According to DFT-r2SCAN, LiTi6C5O2 [R-3m, no. 166] has an average volume per atom of 9.9 Å3/atom.

According to DFT-r2SCAN, ordered Cs0.25Rb0.75IrTaO6 [Pmm2, no. 25] has a mass density of 6.86 g/cm^3, an energy above the lowest-energy combination of other phases of 19 meV per atom and an energy of cohesion of 5.56 eV atom⁻¹.

According to DFT-r2SCAN, Cu3Zn2Ga [P4/mmm, no. 123] has an average volume per atom of 12.7 Å3/atom.

At the r2SCAN, quasi-harmonic to first order level, WOs3 [P63/mmc, no. 194] shows a r2SCAN-calculated average linear thermal expansivity at T = 300 K of 5.2 ×10⁻⁶ K⁻¹, a r2SCAN average linear TEC in the range 300–1000 K of 5.5 ×10⁻⁶ K⁻¹, an average Grüneisen parameter at 300 K (r2SCAN) of 2.22 and a (∂P/∂T)_V at 300 K (r2SCAN) of 6.17 MPa/K.

At the G0W0@r2SCAN level, Ge5AsTe4 [I4/mmm] shows a G0W0 quasiparticle lifetime of electrons 2 eV above the Fermi level of 18.4 fs, an inelastic mean free path of electrons at 2 eV from one-shot GW of 21.6 nm, an inelastic mean free path of electrons at 5 eV from one-shot GW of 2.7 nm, an inelastic lifetime τ of 2 eV holes in the G0W0 approximation of 9.7 fs and a hot-hole inelastic mean free path λ_h at 2 eV from one-shot GW of 9.0 nm.

According to DFT-HSE06, ordered Mg0.5Zn0.5S [P3m1, no. 156] has a calculated minimum vertical gap between the valence and conduction bands of 3.67 eV.

According to DFT-HSE06, BePdO3 [R-3c, no. 167] has a calculated minimum vertical gap between the valence and conduction bands of 1.66 eV.

According to r2SCAN+rVV10, Mg3HgTe4 [I-42m] has an average volume per atom of 33.8 Å3/atom.